Simulation summary

Calculations on LiTaO3 (R3c) (LiNbO3-type structure, in hydrostatic tension) with DFT-r2SCAN yield a smallest lithium–oxygen separation at maximum stress between atoms that were neighbours at zero strain of 2.15 Å, a longest Li-O distance at maximum stress among pairs that are neighbours in the undeformed lattice of 2.50 Å, a smallest tantalum–oxygen separation at maximum stress between atoms that were neighbours at zero strain of 1.91 Å and a longest Ta-O distance at maximum stress among pairs that are neighbours in the undeformed lattice of 2.15 Å.